DFT results

Calculations on a shorted capacitor of monoclinic (P21/c) Hf0.5Zr0.5O2 (001) between W(110) electrodes (8 cation planes thick, ordered alloy, clamped to the polar phase's lattice, twofold axis a along the polar phase's long axis, bcc W strained to fit the film, abrupt single-domain model, at the wider of its two interfaces) with r²SCAN+rVV10 (remark: not checked against measurements; the film reconstructed here) yield a vertical distance between the outermost film cations and the electrode's surface plane of 2.75 angstrom, an electrode rumpling (first atomic layer) of 0.31 angstrom, a QTAIM charge per unit area on the closer half of the electrode of 1.48 e/nm², an average net Bader charge of the outermost O in the film of -1.27 e and a Δz_max of the film's O beyond its outermost cations of 1.22 angstrom. With r²SCAN+rVV10, we obtain for a shorted capacitor of polar (Pca21) Hf0.5Zr0.5O2 (001) on W(110) and under Mo(110) (8 cation planes thick, ordered alloy, bcc W and bcc Mo strained to fit the film, abrupt single-domain model, polarization counted from cubic fluorite, polarized toward the top interface, at the interface that the polarization points away from) (remark: not checked against measurements) a vertical distance between the outermost film cations and the electrode's surface plane of 2.79 angstrom, an electrode rumpling (first atomic layer) of 0.23 angstrom, a QTAIM charge per unit area on the closer half of the electrode of 3.16 e/nm², an average net Bader charge of the outermost O in the film of -1.26 e and a Δz_max of the film's O beyond its outermost cations of 1.47 angstrom. With r²SCAN+rVV10, we obtain for a shorted MIM capacitor with a wurtzite Al0.67Sc0.33N(0001) dielectric and Pt(111) electrodes (8 cation planes thick, ordered alloy with zigzag chains of the rarer cation, at -1% biaxial strain, fcc Pt strained to fit the film, abrupt single-domain model, at the interface that the polarization points toward) (remark: not checked against measurements) a vertical distance between the outermost film cations and the electrode's surface plane of 2.43 angstrom, an electrode rumpling (first atomic layer) of 0.11 angstrom, a QTAIM charge per unit area on the closer half of the electrode of -5.51 e/nm², an average net Bader charge of the outermost N in the film of -2.18 e and a Δz_max of the film's N beyond its outermost cations of -0.50 angstrom. With r²SCAN+rVV10, we obtain for a shorted capacitor of tetragonal (P4mm) KNbO3 (001) between IrO2-ended SrIrO3(001) electrodes (17 cation planes thick, ending in KO, cubic perovskite SrIrO3 strained to fit the film, abrupt single-domain model, at the interface that the polarization points away from) (remark: not checked against measurements) a vertical distance between the outermost film cations and the electrode's surface plane of 2.06 angstrom, an electrode rumpling (first atomic layer) of 0.23 angstrom, a QTAIM charge per unit area on the closer half of the electrode of 0.63 e/nm², an average net Bader charge of the outermost O in the film of -1.05 e and a Δz_max of the film's O beyond its outermost cations of -0.01 angstrom. With r²SCAN+rVV10, we obtain for a shorted capacitor of wurtzite Al0.67Sc0.33N (0001) on Ti-ended TiN(111) and under Ru(0001) (8 cation planes thick, ordered alloy with zigzag chains of the rarer cation, rock-salt TiN and hcp Ru strained to fit the film, abrupt single-domain model, polarized away from the top interface, at the interface that the polarization points toward) (remark: not checked against measurements; the bottom electrode is strained by up to 5.6%) a vertical distance between the outermost film cations and the electrode's surface plane of 2.60 angstrom, an electrode rumpling (first atomic layer) of 0.22 angstrom, a QTAIM charge per unit area on the closer half of the electrode of 0.05 e/nm², an average net Bader charge of the outermost N in the film of -2.23 e and a Δz_max of the film's N beyond its outermost cations of -0.49 angstrom. Calculations on a shorted MIM structure with TiC(001) plates and a (001)-oriented P4mm KNbO3 insulator (16 cation planes thick, ending in NbO2 below and KO above, rock-salt TiC strained to fit the film, abrupt single-domain model, polarized toward the top interface, at the interface that the polarization points away from) with r²SCAN+rVV10 (remark: not checked against measurements; the electrode is strained by up to 8.1%) yield a vertical distance between the outermost film cations and the electrode's surface plane of 2.33 angstrom, an electrode rumpling (first atomic layer) of 0.24 angstrom, a QTAIM charge per unit area on the closer half of the electrode of 0.14 e/nm², an average net Bader charge of the outermost O in the film of -1.25 e and a Δz_max of the film's O beyond its outermost cations of 0.14 angstrom. With r²SCAN+rVV10, we obtain for the CoSi2/Al0.67Sc0.33N/CoSi2 stack in short circuit ((0001)-oriented wurtzite film, Si-terminated (111) electrodes) (8 cation planes thick, ordered alloy with zigzag chains of the rarer cation, fluorite-type CoSi2 strained to fit the film, abrupt single-domain model, at the interface that the polarization points toward) (remark: not checked against measurements; an electrode reconstructed) a vertical distance between the outermost film cations and the electrode's surface plane of 2.37 angstrom, an electrode rumpling (first atomic layer) of 0.21 angstrom, a QTAIM charge per unit area on the closer half of the electrode of -4.50 e/nm², an average net Bader charge of the outermost N in the film of -2.22 e and a Δz_max of the film's N beyond its outermost cations of -0.50 angstrom. Calculations on a (001)-oriented SrRuO3/P4mm-BaTiO3/SrRuO3 heterostructure with SrO-terminated electrodes under short-circuit boundary conditions (17 cation planes thick, ending in TiO2, at -0.6% biaxial strain, cubic perovskite SrRuO3 strained to fit the film, abrupt single-domain model, at the interface that the polarization points toward) with r²SCAN+rVV10 (remark: not checked against measurements) yield a vertical distance between the outermost film cations and the electrode's surface plane of 1.88 angstrom, an electrode rumpling (first atomic layer) of 0.09 angstrom, a QTAIM charge per unit area on the closer half of the electrode of 0.85 e/nm², an average net Bader charge of the outermost O in the film of -1.31 e and a Δz_max of the film's O beyond its outermost cations of -0.07 angstrom. Calculations on a short-circuited Al(110)/Hf0.5Zr0.5O2(001)/Al(110) capacitor with a polar Pca2_1 film (8 cation planes thick, ordered alloy, fcc Al strained to fit the film, abrupt single-domain model, polarization counted from cubic fluorite, at the interface that the polarization points away from) with r²SCAN+rVV10 (remark: not checked against measurements; the electrode is strained by up to 6.9%; an electrode reconstructed) yield a vertical distance between the outermost film cations and the electrode's surface plane of 2.46 angstrom, an electrode rumpling (first atomic layer) of 0.77 angstrom, a QTAIM charge per unit area on the closer half of the electrode of 5.93 e/nm², an average net Bader charge of the outermost O in the film of -1.59 e and a Δz_max of the film's O beyond its outermost cations of 1.42 angstrom. With r²SCAN+rVV10, we obtain for a short-circuited Mo(110)/Hf0.5Zr0.5O2(001)/Mo(110) capacitor with a polar Pca2_1 film (8 cation planes thick, ordered alloy, bcc Mo strained to fit the film, abrupt single-domain model, polarization counted from cubic fluorite, with Y in place of all the outermost cations and 1/2 O removed for each outermost cation at its top interface, polarized toward the top interface, at the interface that the polarization points toward) (remark: not checked against measurements; the film reconstructed here) a vertical distance between the outermost film cations and the electrode's surface plane of 2.76 angstrom, an electrode rumpling (first atomic layer) of 0.21 angstrom, a QTAIM charge per unit area on the closer half of the electrode of -1.21 e/nm², an average net Bader charge of the outermost O in the film of -1.30 e and a Δz_max of the film's O beyond its outermost cations of 1.39 angstrom. Calculations on a shorted MIM capacitor with a wurtzite AlN(0001) dielectric and Cu(001) electrodes (8 cation planes thick, fcc Cu strained to fit the film, abrupt single-domain model, at the interface that the polarization points toward) with r²SCAN+rVV10 (remark: not checked against measurements; the electrode is strained by up to 6.4%) yield a vertical distance between the outermost film cations and the electrode's surface plane of 2.18 angstrom, an electrode rumpling (first atomic layer) of 0.08 angstrom, a QTAIM charge per unit area on the closer half of the electrode of -4.28 e/nm², an average net Bader charge of the outermost N in the film of -2.39 e and a Δz_max of the film's N beyond its outermost cations of -0.61 angstrom. Calculations on the RhAl(110)/wz-AlN(0001)/RhAl(110) stack in short circuit (8 cation planes thick, CsCl-type RhAl strained to fit the film, abrupt single-domain model, at the interface that the polarization points toward) with r²SCAN+rVV10 (remark: not checked against measurements; the electrode is strained by up to 6.4%) yield a vertical distance between the outermost film cations and the electrode's surface plane of 2.49 angstrom, an electrode rumpling (first atomic layer) of 0.19 angstrom, a QTAIM charge per unit area on the closer half of the electrode of -4.52 e/nm², an average net Bader charge of the outermost N in the film of -2.40 e and a Δz_max of the film's N beyond its outermost cations of -0.56 angstrom.